First-principles data

- amorphous Si0.65Mg0.35O0.57N0.72: r2SCAN with HSE06's shift (remark: a learned potential made the glass) calculated Tauc bandgap Eg 5.104 eV, refractive index at 633 nm 1.827
- amorphous HfO2-ZrO2 (molar ratio 95:5): r2SCAN with HSE06's shift (remark: a learned potential made the glass) calculated Tauc bandgap Eg 5.415 eV, refractive index at 633 nm 2.104
- amorphous (Al2O3)0.532(HfO2)0.387(Y2O3)0.081: r2SCAN with HSE06's shift (remark: a learned potential made the glass) calculated Tauc bandgap Eg 5.827 eV, refractive index at 633 nm 1.817
- amorphous Hf54Si28Al13Zr5 oxide: r2SCAN with HSE06's shift (remark: a learned potential made the glass) calculated Tauc bandgap Eg 5.755 eV, refractive index at 633 nm 1.872